Simulation summary

formula	space group	case	method	result
NiPt3Si4	Pm	-	r2SCAN+rVV10	density of states within about 0.4 eV of the Fermi energy 0.258 states/eV per atom
HfSnS4	P2/m	sheet, 2 layers	rev-vdW-DF2	E_vac − E_VBM 6.72 eV
ZnHgMgTe3(11-20) surface	P3m1	4.5 Å thick film	PBEsol	mean nearest-neighbor separation 2.643 angstrom; slab thickness between the outermost nuclei 2.885 angstrom; minimum distance between any two atoms 2.553 angstrom
AlInGa2Sb3As	Pm	-	PET-MAD-S 1.6 (machine-learned potential)	formation enthalpy -0.24 eV per atom